Calculated properties

CoNi₅ [P6̄m2, #187]; AM05+SOC; electronic density of states near the Fermi level (within about 0.2 eV): 1.587 states/eV per atom; largest single-site spin moment (m_max): 1.705 Bohr magnetons; highest atom-resolved orbital moment m_L in absolute value: 0.070 Bohr magnetons
TaIrGe [P6̄m2, #187]; vdW-DF-cx; electronic density of states near the Fermi level (within about 0.2 eV): 0.279 states/eV per atom
Ti₂Zn [P6̄2m, #189], keeping the Ti₂Al lattice; optPBE-vdW; electronic density of states near the Fermi level (within about 0.2 eV): 1.579 states/eV per atom
ScPdSn [F4̄3m, #216], keeping the ScNiSn lattice; r²SCAN; electronic density of states near the Fermi level (within about 0.2 eV): 0.818 states/eV per atom; avg. Fermi velocity v_F: 3.812 10⁵ m/s
YZrBi [I4/mmm, #139]; HSE06; electronic density of states near the Fermi level (within about 0.2 eV): 0.807 states/eV per atom; Hill-averaged shear modulus G_H: 42.12 GPa; Hill Young's modulus E_H: 107.2 GPa; C11: 113.4 GPa; C12: 71.57 GPa; C13: 45.99 GPa
Zr3O4 [I4/mmm]; LDA; electronic density of states near the Fermi level (within about 0.2 eV): 0.209 states/eV per atom
RhCu [Pm3̄m, #221]; HSE06; electronic density of states near the Fermi level (within about 0.2 eV): 0.460 states/eV per atom; DOS spin polarization near E_F: -68.01 %; Hill-averaged shear modulus G_H: 67.31 GPa; Hill Young's modulus E_H: 181.0 GPa; C11: 219.3 GPa; C12: 181.4 GPa
LaPdBi2 [P4/nmm]; TASK; electronic density of states near the Fermi level (within about 0.2 eV): 0.591 states/eV per atom
TiCo2Si [Fm-3m]; r2SCAN-L; electronic density of states near the Fermi level (within about 0.2 eV): 0.244 states/eV per atom; avg. Fermi velocity v_F: 3.758 10⁵ m/s; DOS spin polarization near E_F: 99.99 %; largest single-site spin moment (m_max): 1.047 Bohr magnetons
VGe [P2₁3, #198], keeping the TaGe lattice; HSE06; electronic density of states near the Fermi level (within about 0.2 eV): 0.413 states/eV per atom
Nb₃Mo₂Pd [P4/mmm, #123]; revTPSS; electronic density of states near the Fermi level (within about 0.2 eV): 0.914 states/eV per atom
Ti₃Rh₂Ag [P4/mmm, #123]; r2SCAN+SOC (remark: doubtful); electronic density of states near the Fermi level (within about 0.2 eV): 0.810 states/eV per atom
Ga₄PN₂Sb [Pm, #6]; LDA (remark: doubtful: it relaxed to a cell whose proportions differ from the given one's by over 8%); electronic density of states near the Fermi level (within about 0.2 eV): 0.156 states/eV per atom
MoSi2-type Au2Al [I4/mmm], +2% biaxial strain in the (110) plane; r2SCAN+SOC; electronic density of states near the Fermi level (within about 0.2 eV): 0.221 states/eV per atom; avg. Fermi velocity v_F: 12.01 10⁵ m/s; ⟨σ_∥⟩ (tension positive): 2.797 GPa
NbNiSi [I4/mmm, #139]; TM; electronic density of states near the Fermi level (within about 0.2 eV): 0.668 states/eV per atom
Hf₂PSe₂ [R3̄m, #166]; r2SCAN+D3(BJ); electronic density of states near the Fermi level (within about 0.2 eV): 0.279 states/eV per atom